Computed values

We ran vdW-DF on ReSnTeS2Se (Cm, #8) (+3% (010) biaxial strain) and found that its calculated band gap is 0.00 eV.

We ran sX-LDA on C4H8N2OS (P21/c, #14) and found that its calculated band gap is 3.80 eV.

We ran r2SCAN+SOC on Cu6Ga (R-3m) and found that its calculated band gap is 0.00 eV.

When LiNa2AgO2 (I4/mmm, #139) is calculated with HSE06 hybrid DFT, the calculated band gap is 3.25 eV.

We ran HSE06 hybrid DFT on MnN2Se2 (P-3m1, #164) (+3% (0001) biaxial strain) and found that its calculated band gap is 0.21 eV.

When W4Ir2PtAg (Pmm2, #25) (+1% (001) biaxial strain) is calculated with vdW-DF-cx, the calculated band gap is 0.00 eV.

We ran DFT-LDA on Cd3S2Se (P63mc, #186) (external pressure of 2 GPa) and found that its calculated band gap is 0.88 eV.

We ran DD-RSH-CAM on Sc2O3 (Pbca) and found that its calculated band gap is 7.28 eV. As measured, Sc2O3 (Ia-3) has a band gap of 6.0 eV (approximate).

When ordered Cs0.5Rb0.5LiCdTe2 (C222, #21) is calculated with HSE06 hybrid DFT, the calculated band gap is 2.32 eV.

We ran HSE06 hybrid DFT on RbKGeF6 (P312) and found that its calculated band gap is 8.17 eV.

We ran SCAN+rVV10 on NbFeIrNi (Pmmm, #47) (-1.5% (001) biaxial strain) and found that its calculated band gap is 0.00 eV.

We ran rev-vdW-DF2 on ordered Sn0.5Ge0.5S0.5Se1.5 (P21/m, #11) and found that its calculated band gap is 0.00 eV.

When stannite Cu2HgSnSe4 (I-42m) (+1.2% biaxial strain in the (001) plane) is calculated with DFT (PBEsol), the calculated band gap is 0.00 eV. When unstrained Cu2HgSnSe4 (stannite, I-42m) is measured, the band gap is 0.17 eV (300 K, direct).

We ran OFR2 on Au3PSe4 (Pmn21, #31) (remark: doubtful: the gap is so narrow that the bands may be crossed or inverted) and found that its calculated band gap is 0.09 eV.

We ran SCAN on pyrite-type lead dioxide (uniaxial strain ∥ [111]: +1%) and found that its calculated band gap is 0.00 eV. Experimentally, unstrained PbO2 (β, P42/mnm) has an optical gap of 1.7 eV.

When AsTe2 (P-3m1, #164) is calculated with HSE12s, the calculated band gap is 0.00 eV.

We ran PBEsol+DMFT on CrPd2 (P21/m, #11) (+1.2% (001) biaxial strain) and found that its calculated band gap is 0.00 eV.

When W2MoSiC4 (P3m1) (P3m1 order with 10% unlike pairs) is calculated with r2SCAN meta-GGA, the calculated band gap is 0.00 eV.

We ran BEEF-vdW on H4CoO2F2 (C2/m, #12) and found that its calculated band gap is 0.88 eV.

We ran HISS on Ru2Rh4Ni5 (P-1, #2) and found that its calculated band gap is 0.00 eV.

When CrRh2Pb (I4/mmm) is calculated with DFT-LDA, the calculated band gap is 0.00 eV.

We ran rVV10 on TiTa2SnS8 (P2/m) and found that its calculated band gap is 0.00 eV.

When HfFeBC (P4/nmm, #129) (+4.5% biaxial (001) strain at constant perpendicular cell length) is calculated with r2SCAN meta-GGA (remark: not the ground state), the calculated band gap is 0.00 eV.

We ran MS2 on Pb6CdSTe6 (R3m, #160) (+1% (0001) biaxial strain) and found that its calculated band gap is 0.68 eV.

When In2ZrBr6 (P-31m, #162) (external pressure of 3 GPa) is calculated with HSE06 hybrid DFT, the calculated band gap is 1.53 eV.

When AlCl2Br (C2/m) is calculated with TPSSh, the calculated band gap is 5.83 eV.

When CdHgS2 (R3m) (+1.5% biaxial strain in the (10-10) plane) is calculated with ωB97X, the calculated band gap is 5.40 eV.

When ordered Pb2CdTe2.5Se0.5 (C2/m, #12) (-3% biaxial (001) strain at constant perpendicular cell length) is calculated with HSE06 hybrid DFT, the calculated band gap is 0.18 eV.

When La3Pd4Cu4 (Immm, #71) (uniaxial strain ∥ [100]: +1%) is calculated with HSE06 hybrid DFT, the calculated band gap is 0.00 eV.

When HoIr3Cu2 (P6/mmm, #191) (in the unit cell of HoCo3Cu2) is calculated with HSE06 hybrid DFT, the calculated band gap is 0.00 eV.

When PbCu3O2Se2 (Fmm2, #42) is calculated with rMS-RPBEl, the calculated band gap is 0.00 eV.

When ordered Mg0.5Cd0.25Hg0.25Te (I-4, #82) (+3% (001) biaxial strain) is calculated with WC, the calculated band gap is 0.88 eV.